First-principles data

LuBiB2O6 [R-3, rhombohedral] by HSE => calculated least direct gap 5.38 eV, calculated band gap with spin-orbit coupling 4.32 eV, calculated least direct gap with spin-orbit coupling 4.45 eV
RuPr2NaO6 [P21/c, monoclinic] by HSE (remark: 4f levels left out) => calculated least direct gap 2.87 eV
Pu2OBr8 [Immm, orthorhombic] by r2SCAN+rVV10 => calculated least direct gap 0.59 eV, calculated band gap with spin-orbit coupling 0.47 eV
Fr3LuP2O8 [P-3m1, trigonal] by HSE => calculated least direct gap 6.22 eV, calculated band gap with spin-orbit coupling 6.08 eV, calculated least direct gap with spin-orbit coupling 6.21 eV
RhNaCl4 [C2/c, monoclinic] by HSE => calculated least direct gap 3.43 eV, calculated band gap with spin-orbit coupling 3.32 eV
RaTl2O2 [R-3m, rhombohedral] by HSE => calculated least direct gap 2.24 eV, calculated band gap with spin-orbit coupling 1.90 eV, calculated least direct gap with spin-orbit coupling 2.13 eV
CaBa2C6O6N6 [R-3, rhombohedral] by r²SCAN => calculated least direct gap 5.11 eV
PaO2F [P3m1, trigonal] by HSE => calculated least direct gap 5.12 eV, calculated band gap with spin-orbit coupling 4.37 eV, calculated least direct gap with spin-orbit coupling 4.77 eV
VNbMnSe4 [Cm, monoclinic] by HSE => calculated least direct gap 0.66 eV
C11H10N2O5S [P-1, triclinic] by HSE => calculated least direct gap 5.35 eV, calculated band gap with spin-orbit coupling 5.30 eV
RbCsGeBr4 [I4mm, tetragonal] by HSE => calculated least direct gap 1.64 eV, calculated band gap with spin-orbit coupling 1.58 eV
VCrTlCl6 [P-31c, trigonal] by HSE => calculated least direct gap 1.85 eV, calculated band gap with spin-orbit coupling 1.78 eV
Cd2BiAg3O6 [C2/m, monoclinic] by HSE => calculated least direct gap 0.82 eV, calculated band gap with spin-orbit coupling 0.76 eV, calculated least direct gap with spin-orbit coupling 0.83 eV
AgInCr4Se8 [F-43m] by HSE => calculated least direct gap 0.79 eV
potassium cyanide [R3m, rhombohedral] by r²SCAN => calculated least direct gap 6.13 eV
Sn3HgCs2Br8 [R3m, rhombohedral] by r2SCAN+rVV10 => calculated least direct gap 2.53 eV, calculated band gap with spin-orbit coupling 2.45 eV